[hybrid DFT (HSE06)] hexagonal MgRh6SiAs3 in P-6m2, Cd at the Mg position (CdMg), 25% Cd: DOS within ~0.4 eV of EF = 0.320 states/eV per atom
[r2SCAN+SOC] hexagonal SrAg2Al3 in P6/mmm, Zn at the Ag position (ZnAg), 1 in 12 (remark: doubtful): DOS within ~0.4 eV of EF = 0.244 states/eV per atom
[DFT (LDA)] MgHf4S8 in C2/m, neutral Hf vacancy (site 1 of 2), 26-atom cell: DOS within ~0.4 eV of EF = 0.036 states/eV per atom
[DFT (r2SCAN)] tetragonal Ba3LaTi4O12 in P4/mmm, Cs at the Ba position (CsBa) (site 2 of 3), 1 in 6 (remark: doubtful: the cells may differ in a second way, such as a distortion that only some of them made, so their differences needn't come from the stated change): DOS within ~0.4 eV of EF = 0.202 states/eV per atom
[DFT-PBEsol] orthorhombic TaCo2B4 in Immm, neutral Co-on-Ta antisite defect (CoTa), 35-atom cell: DOS within ~0.4 eV of EF = 0.410 states/eV per atom, degree of spin polarisation around EF = -7.57 %, total spin magnetic moment of the cell = 1.812 μ_B, highest spin moment of any atom = 1.077 μ_B
[N12] monoclinic PtNiCu3 in C2: DOS within ~0.4 eV of EF = 0.841 states/eV per atom
[DFT (r2SCAN)] triclinic Au4Ag4GaSn15 in P1: DOS within ~0.4 eV of EF = 0.417 states/eV per atom
[r2SCAN+SOC] monoclinic SnGe11 in Pm, Al at the Ge position (AlGe) (site 1 of 11), 1 in 44: DOS within ~0.4 eV of EF = 0.104 states/eV per atom
[DFT (LDA)] Hf2TaSSe5, freestanding sheet (remark: doubtful): DOS within ~0.4 eV of EF = 0.397 states/eV per atom
[WC] orthorhombic Fe3Ni4Pd in Cmmm: DOS within ~0.4 eV of EF = 0.811 states/eV per atom, degree of spin polarisation around EF = -51.37 %, highest spin moment of any atom = 2.823 μ_B
[DFT (r2SCAN)] tetragonal In12GaSn3 in P4/mmm, neutral In vacancy (VIn) (site 5 of 5), 32-atom cell: DOS within ~0.4 eV of EF = 0.480 states/eV per atom
[TM] monoclinic Ba3Pd2Ag7 in C2/m, neutral native Ag interstitial (Ag_{i}), 36-atom cell: DOS within ~0.4 eV of EF = 0.469 states/eV per atom